Task: estimate the r2SCAN result for C solute at the hcp Ru Σ7 (0001) twist grain boundary (energetically preferred interstitial position, 1.33 nm² of boundary area per solute atom) (remark: this method missed its lab check).
Answer: segregation energy from an interstitial site in bulk Ru (negative if bound) -1.36 eV